Simulation summary

formula & space group & system & theory & result & measured \\
\hline
tetragonal Al2Cu & P4/mmm & - & GGA-PBEsol & theoretical density 4.100 g/cm³; average nearest-neighbor distance 2.491 Å; a-axis lattice constant 4.087 Å; lattice parameter c 2.849 Å; shortest interatomic distance involving Cu 2.491 Å & Al2Cu (I4/mcm): density = 4.35 g/cm³ \\
cubic dipotassium sodium aluminum hexafluoride & Fm-3m & ε_biax = +2% in the (110) plane & GGA-PBEsol & theoretical density 2.928 g/cm³; average nearest-neighbor distance 2.071 Å; minimum first-shell distance around K 2.842 Å; largest K–ligand distance in the first coordination shell 2.937 Å; ε_zz (z normal to the (110) plane) -1.310 % & unstrained K2NaAlF6 (elpasolite, Fm-3m): density = 2.99 g/cm³ (measured specific gravity) \\
trigonal Mg4Bi2O9 & P-3c1 & - & GGA-PBE & theoretical density 6.116 g/cm³; average nearest-neighbor distance 2.085 Å; a-axis lattice constant 5.355 Å; lattice parameter c 14.41 Å; average Bi-site bond length (6 nearest neighbors) 2.162 Å & - \\
B2 RuTi & - & - & GGA-PBEsol & theoretical density 8.766 g/cm³; average nearest-neighbor distance 2.636 Å; a-axis lattice constant 3.044 Å; average Ti-site bond length (8 nearest neighbors) 2.636 Å & a = 3.06 Å (CsCl type) \\
FeAu2CdZn4 & R-3m & - & GGA-PBEsol & theoretical density 11.39 g/cm³; average nearest-neighbor distance 2.606 Å; a-axis lattice constant 4.358 Å; lattice parameter c 21.89 Å; average Fe-site bond length (8 nearest neighbors) 2.617 Å & - \\
tetragonal Pb3STe2 & I4/mmm & - & r²SCAN & theoretical density 7.793 g/cm³; average nearest-neighbor distance 3.077 Å; a-axis lattice constant 4.513 Å; lattice parameter c 19.02 Å; average Pb-site bond length (6 nearest neighbors) 3.188 Å & - \\
monoclinic CSi2O6 & C2 & - & GGA-PBE & theoretical density 2.833 g/cm³; average nearest-neighbor distance 1.495 Å; a-axis lattice constant 7.672 Å; b-axis lattice constant 4.881 Å; lattice parameter c 5.142 Å; angle between the a and c axes of the conventional cell 91.04 deg & - \\
monoclinic Al8Se5S3 & Cm & - & r²SCAN+D3(BJ) & theoretical density 3.092 g/cm³; average nearest-neighbor distance 2.365 Å; a-axis lattice constant 33.15 Å; b-axis lattice constant 3.671 Å; lattice parameter c 6.351 Å; angle between the a and c axes of the conventional cell 100.8 deg & - \\
orthorhombic InGaAsSb & Pmm2 & - & r²SCAN & theoretical density 5.514 g/cm³; average nearest-neighbor distance 2.591 Å; a-axis lattice constant 4.300 Å; b-axis lattice constant 4.336 Å; lattice parameter c 6.157 Å; average As-site bond length (4 nearest neighbors) 2.594 Å & - \\
tetragonal Cs2ZrF4Cl2 & P4/mmm & - & GGA-PBE & theoretical density 3.368 g/cm³; average nearest-neighbor distance 2.560 Å; a-axis lattice constant 4.441 Å; average Cl-site bond length (8 nearest neighbors) 3.175 Å & - \\
hexagonal VMoTe4 & P-6m2 & - & rev-vdW-DF2 & theoretical density 7.224 g/cm³; average nearest-neighbor distance 2.716 Å; a-axis lattice constant 3.559 Å; lattice parameter c 13.78 Å; average V-site bond length (6 nearest neighbors) 2.698 Å & - \\
tetragonal TiTaO4 & P-4m2 & - & GGA-PBEsol & theoretical density 8.053 g/cm³; average nearest-neighbor distance 1.977 Å; a-axis lattice constant 3.459 Å; lattice parameter c 5.047 Å; average Ti-site bond length (4 nearest neighbors) 1.987 Å & - \\
cubic niobium monoarsenide & Fm-3m & - & DFT-LDA & theoretical density 8.027 g/cm³; average nearest-neighbor distance 2.589 Å; a-axis lattice constant 5.178 Å; average As-site bond length (6 nearest neighbors) 2.589 Å & NbAs (tetragonal, I41md): density = 7.93 g/cm³ \\
monoclinic In5Al3N8 & C2/m & C2/m-ordered, unlike-pair fraction 58% & r²SCAN & theoretical density 6.778 g/cm³; average nearest-neighbor distance 2.037 Å; a-axis lattice constant 10.93 Å; b-axis lattice constant 6.518 Å; lattice parameter c 5.482 Å; angle between the a and c axes of the conventional cell 105.8 deg & - \\
PbOS & P4/nmm & - & PBE+D3(BJ) & theoretical density 8.130 g/cm³; average nearest-neighbor distance 2.520 Å; a-axis lattice constant 3.729 Å; lattice parameter c 7.498 Å; average Pb-site bond length (4 nearest neighbors) 2.290 Å & - \\
monoclinic HfZrTiN3 & C2/m & - & GGA-PBEsol & theoretical density 9.135 g/cm³; average nearest-neighbor distance 2.180 Å; a-axis lattice constant 5.438 Å; b-axis lattice constant 9.424 Å; lattice parameter c 5.419 Å; angle between the a and c axes of the conventional cell 109.7 deg & - \\
MgTe & F-43m & - & GGA-PBEsol & theoretical density 3.782 g/cm³; average nearest-neighbor distance 2.788 Å; a-axis lattice constant 6.438 Å; average Mg-site bond length (4 nearest neighbors) 2.788 Å & a = 6.42 Å (zincblende); MgTe (wurtzite, P63mc): density = 3.85 g/cm³ \\
cubic NbMnCoAl & F-43m & ε_biax = -1% in the (001) plane & GGA-PBEsol & theoretical density 7.699 g/cm³; average nearest-neighbor distance 2.539 Å; minimum first-shell distance around Co 2.539 Å; largest Co–ligand distance in the first coordination shell 2.539 Å; ε_zz (z normal to the (001) plane) 0.801 % & - \\
hexagonal SbNbSe4 & P-6m2 & - & rVV10 & theoretical density 5.843 g/cm³; average nearest-neighbor distance 2.755 Å; a-axis lattice constant 3.628 Å; lattice parameter c 13.22 Å; average Se-site bond length (3 nearest neighbors) 2.755 Å & - \\
trigonal Pb3C2Ge & P3m1 & - & DFT-LDA & theoretical density 9.287 g/cm³; average nearest-neighbor distance 2.406 Å; a-axis lattice constant 3.664 Å; lattice parameter c 22.10 Å; Pb-site bond distance averaged over the first neighbor shell 2.411 Å & - \\
hexagonal mercury(II) telluride & P6_3mc & - & GGA-PBEsol & theoretical density 7.881 g/cm³; average nearest-neighbor distance 2.819 Å; a-axis lattice constant 4.606 Å; lattice parameter c 22.59 Å; average Hg-site bond length (4 nearest neighbors) 2.821 Å & HgTe (F-43m): density = 8.079 g/cm³ (single crystal, 290 K) \\
trigonal Ta2Si4C5Ge & P3m1 & - & rev-vdW-DF2 & theoretical density 6.680 g/cm³; average nearest-neighbor distance 1.974 Å; a-axis lattice constant 3.120 Å; lattice parameter c 17.90 Å; Ta-site bond distance averaged over the first neighbor shell 2.084 Å & - \\
rhombohedral NaLiNb2O6 & R3 & - & GGA-PBE & theoretical density 4.390 g/cm³; average nearest-neighbor distance 1.960 Å; a-axis lattice constant 5.398 Å; lattice parameter c 14.02 Å; average Na-site bond length (12 nearest neighbors) 2.807 Å & - \\
NbReSSe3 & P3m1 & - & PBE+D3(BJ) & theoretical density 7.769 g/cm³; average nearest-neighbor distance 2.508 Å; a-axis lattice constant 3.343 Å; lattice parameter c 12.11 Å; average Nb-site bond length (6 nearest neighbors) 2.575 Å & - \\